{"formula": "first transition state in the aqueous cleavage of the Zr-O bond of Zr(OSiH3)2(OH)-OSiH3 (a cluster model of a silicate of Zr) by F⁻", "case": "3 further explicit waters, etchant at 1 mol/L, a path on which the metal first binds the new group; at this point: Zr-F forms", "xc": "B3LYP-D4/C-PCM", "interatomic distance r(Zr-O) for the bond to the departing group [angstrom]": 2.016, "modulus of the imaginary frequency ω_i [cm-1]": 122, "forming Zr–F bond distance [angstrom]": 2.585, "∠(forming bond, bond to LG) [degrees]": 136}
{"formula": "the second transition state in the aqueous cleavage of the Zr-O bond of Zr(OH)3-OZr(OH)3 (a cluster model of ZrO2) by HF2⁻ with NH4⁺", "case": "3 further explicit waters, etchant at 1 mol/L, its parts already together, a path on which the metal first binds the new group; at this point: Zr-F forms and Zr-O breaks", "xc": "B3LYP-D4/C-PCM", "interatomic distance r(Zr-O) for the bond to the departing group [angstrom]": 1.952, "modulus of the imaginary frequency ω_i [cm-1]": 99, "forming Zr–F bond distance [angstrom]": 2.825, "∠(forming bond, bond to LG) [degrees]": 73}